First-principles data

tetragonal NiW [P4/mmm], +1.6% biaxial strain in the (001) plane / r2SCAN / lattice parameter a 2.696 Å / c-axis lattice parameter 3.664 Å / density 15.12 g/cm³ / average distance from each atom to its closest neighbor 2.644 Å / shortest bond length from Ni to its first coordination sphere 2.644 Å / distance from nickel to the furthest atom in its first coordination sphere 2.696 Å